DD-RSH-CAM run on Ca5Ge3O11 (P-1), interstitial Ge (remark: further charges may be stable) finished: transition level above valence band (+4/+2) = 3.06 eV, transition level below conduction band (+4/+2) = 4.09 eV, transition level above valence band (+2/0) = 4.78 eV, transition level below conduction band (+2/0) = 2.37 eV
r2SCAN with HSE06 band edges run on ordered Ga₀.₅Al₁.₅O₃ (R3̄), Mg_Al defect, Wyck. 6c, x/a = 0, y/b = 0, z/c = 0.43 (remark: further charges may be stable) finished: transition level above valence band (0/-1) = 1.52 eV, transition level below conduction band (0/-1) = 5.36 eV